Calculated properties

r2SCAN+rVV10 with HSE06 band edges run on stannite Cu2CdSnTe4(001)/rock-salt MgO(100) junction finished: valence band offset E_v(Cu2CdSnTe4) − E_v(MgO) = 2.04 eV, conduction band offset E_c(Cu2CdSnTe4) − E_c(MgO) = -4.14 eV
r2SCAN+rVV10 with HSE06 band edges run on cubic Cu3TaS4(110)/tetragonal AlGaAs2(112) [zincblende (110)] junction finished: valence band offset E_v(Cu3TaS4) − E_v(AlGaAs2) = -0.72 eV, conduction band offset E_c(Cu3TaS4) − E_c(AlGaAs2) = 0.37 eV
r2SCAN+rVV10 with dielectric-dependent hybrid r2SCAN band edges run on hexagonal InN(10-10)/cubic Si(110) junction (remark: this method missed its lab check) finished: valence band offset E_v(InN) − E_v(Si) = -1.19 eV, conduction band offset E_c(InN) − E_c(Si) = -1.54 eV
r2SCAN+rVV10 with HSE06 band edges run on c-BN(110)/orthorhombic K2Se3(010) junction finished: valence band offset E_v(BN) − E_v(K2Se3) = -1.65 eV, conduction band offset E_c(BN) − E_c(K2Se3) = 2.66 eV
r2SCAN+rVV10 with HSE06 band edges run on hexagonal Si3N4(10-10)/cubic LiBr(100) junction finished: valence band offset E_v(Si3N4) − E_v(LiBr) = 1.17 eV, conduction band offset E_c(Si3N4) − E_c(LiBr) = 0.82 eV
r2SCAN+rVV10 with HSE06 band edges run on tetragonal CsN3(110)/cubic SiC2N4(111) junction finished: valence band offset E_v(CsN3) − E_v(SiC2N4) = 0.15 eV, conduction band offset E_c(CsN3) − E_c(SiC2N4) = -0.01 eV
r2SCAN+rVV10 with HSE06 band edges run on tetragonal BiOF(001)/cubic TiNiSn(100) junction finished: valence band offset E_v(BiOF) − E_v(TiNiSn) = -2.84 eV
r2SCAN+rVV10 with HSE06 band edges run on orthorhombic P2O5(100)/cubic InAs(110) junction finished: valence band offset E_v(P2O5) − E_v(InAs) = -5.85 eV, conduction band offset E_c(P2O5) − E_c(InAs) = 1.47 eV